First-principles data

monoclinic Pt2Sc2Si (C2/c) | r2SCAN meta-GGA | mean Bader basin volume V_Bader of Sc 10.8 Å3 | mean Bader basin volume V_Bader of Pt 23.9 Å3 | mean Bader basin volume V_Bader of Si 17.4 Å3
monoclinic MgBi2S4 (C2/m) | r2SCAN meta-GGA | mean Bader basin volume V_Bader of Bi 23.2 Å3 | mean Bader basin volume V_Bader of Mg 5.9 Å3 | mean Bader basin volume V_Bader of S 29.6 Å3
triclinic C17H16O2 (P-1) | r²SCAN+rVV10 | mean Bader basin volume V_Bader of C 9.9 Å3 | mean Bader basin volume V_Bader of H 6.6 Å3 | mean Bader basin volume V_Bader of O 16.3 Å3
rhombohedral Co3ScSi7 (R-3c) | r2SCAN meta-GGA | mean Bader basin volume V_Bader of Sc 10.2 Å3 | mean Bader basin volume V_Bader of Co 13.2 Å3 | mean Bader basin volume V_Bader of Si 12.9 Å3
orthorhombic RhCa2Si3 (Fmmm) | r2SCAN meta-GGA | mean Bader basin volume V_Bader of Ca 13.9 Å3 | mean Bader basin volume V_Bader of Rh 27.3 Å3 | mean Bader basin volume V_Bader of Si 23.1 Å3
LaPd6Al (P4/mmm) | r2SCAN meta-GGA | mean Bader basin volume V_Bader of La 18.0 Å3 | mean Bader basin volume V_Bader of Pd 17.8 Å3 | mean Bader basin volume V_Bader of Al 7.7 Å3
monoclinic InMn8Nb3 (Cm) | r2SCAN meta-GGA | mean Bader basin volume V_Bader of Nb 16.6 Å3 | mean Bader basin volume V_Bader of Mn 13.9 Å3 | mean Bader basin volume V_Bader of In 18.9 Å3
rhombohedral CeLa3K4Te8 (R-3m) | r²SCAN+rVV10 | mean Bader basin volume V_Bader of K 22.6 Å3 | mean Bader basin volume V_Bader of La 23.8 Å3 | mean Bader basin volume V_Bader of Ce 23.2 Å3 | mean Bader basin volume V_Bader of Te 53.3 Å3
orthorhombic VTl2Br5 (Cmcm) | r²SCAN+U+rVV10 | mean Bader basin volume V_Bader of Tl 31.8 Å3 | mean Bader basin volume V_Bader of V 10.4 Å3 | mean Bader basin volume V_Bader of Br 34.3 Å3
trigonal Zn2Au2MgSr (P-3m1) | r2SCAN meta-GGA | mean Bader basin volume V_Bader of Sr 20.1 Å3 | mean Bader basin volume V_Bader of Mg 6.3 Å3 | mean Bader basin volume V_Bader of Au 31.6 Å3 | mean Bader basin volume V_Bader of Zn 18.4 Å3
orthorhombic Ru5CrTa6 (Cmmm) | r2SCAN meta-GGA | mean Bader basin volume V_Bader of Ta 13.8 Å3 | mean Bader basin volume V_Bader of Cr 12.6 Å3 | mean Bader basin volume V_Bader of Ru 18.1 Å3
orthorhombic Y4GeSiC (Cmcm) | r2SCAN meta-GGA | mean Bader basin volume V_Bader of Y 16.7 Å3 | mean Bader basin volume V_Bader of Ge 40.8 Å3 | mean Bader basin volume V_Bader of Si 41.0 Å3 | mean Bader basin volume V_Bader of C 17.3 Å3
monoclinic Y8P3S4 (C2/m) | r2SCAN meta-GGA | mean Bader basin volume V_Bader of Y 17.8 Å3 | mean Bader basin volume V_Bader of P 30.8 Å3 | mean Bader basin volume V_Bader of S 27.5 Å3
rhombohedral MoMn2CaBa4O12 (R3m) | r²SCAN+U | mean Bader basin volume V_Bader of Ba 23.2 Å3 | mean Bader basin volume V_Bader of Ca 10.7 Å3 | mean Bader basin volume V_Bader of Mn 6.6 Å3 | mean Bader basin volume V_Bader of Mo 8.4 Å3 | mean Bader basin volume V_Bader of O 13.5 Å3
monoclinic C14H8Cu2N14 (P2_1/c) | r²SCAN+rVV10 | mean Bader basin volume V_Bader of Cu 10.0 Å3 | mean Bader basin volume V_Bader of C 8.1 Å3 | mean Bader basin volume V_Bader of N 17.7 Å3 | mean Bader basin volume V_Bader of H 6.3 Å3
rhombohedral VAgCl6 (R-3) | r2SCAN meta-GGA | mean Bader basin volume V_Bader of Ag 18.1 Å3 | mean Bader basin volume V_Bader of V 7.9 Å3 | mean Bader basin volume V_Bader of Cl 26.0 Å3
monoclinic RhY2Ge2 (C2/m) | r2SCAN meta-GGA | mean Bader basin volume V_Bader of Y 16.0 Å3 | mean Bader basin volume V_Bader of Rh 23.0 Å3 | mean Bader basin volume V_Bader of Ge 24.0 Å3
monoclinic InEuGe2O7 (C2) | r2SCAN meta-GGA | mean Bader basin volume V_Bader of Eu 15.7 Å3 | mean Bader basin volume V_Bader of In 12.2 Å3 | mean Bader basin volume V_Bader of Ge 7.8 Å3 | mean Bader basin volume V_Bader of O 15.3 Å3
C31H41ClCuN5O (P1) | r²SCAN+rVV10 | mean Bader basin volume V_Bader of N 14.1 Å3 | mean Bader basin volume V_Bader of H 6.5 Å3 | mean Bader basin volume V_Bader of Cu 15.3 Å3 | mean Bader basin volume V_Bader of C 9.6 Å3 | mean Bader basin volume V_Bader of O 18.2 Å3 | mean Bader basin volume V_Bader of Cl 32.0 Å3
monoclinic Zn3Cr4Zr2C3 (C2/c) | r2SCAN meta-GGA | mean Bader basin volume V_Bader of Zr 13.6 Å3 | mean Bader basin volume V_Bader of Cr 10.3 Å3 | mean Bader basin volume V_Bader of Zn 16.9 Å3 | mean Bader basin volume V_Bader of C 10.8 Å3
orthorhombic GaRh3 (Imm2) | r2SCAN meta-GGA | mean Bader basin volume V_Bader of Rh 14.7 Å3 | mean Bader basin volume V_Bader of Ga 11.0 Å3
trigonal Ru2CaO6 (P-31m) | r2SCAN meta-GGA | mean Bader basin volume V_Bader of Ca 12.4 Å3 | mean Bader basin volume V_Bader of Ru 9.9 Å3 | mean Bader basin volume V_Bader of O 13.6 Å3
triclinic C8H8CaO8 (P-1) | r²SCAN+rVV10 | mean Bader basin volume V_Bader of Ca 11.7 Å3 | mean Bader basin volume V_Bader of H 2.8 Å3 | mean Bader basin volume V_Bader of C 8.5 Å3 | mean Bader basin volume V_Bader of O 15.9 Å3
Ba2Pt4Zn3Ge (P-4m2) | r2SCAN meta-GGA | mean Bader basin volume V_Bader of Ba 23.9 Å3 | mean Bader basin volume V_Bader of Pt 25.1 Å3 | mean Bader basin volume V_Bader of Zn 14.0 Å3 | mean Bader basin volume V_Bader of Ge 17.0 Å3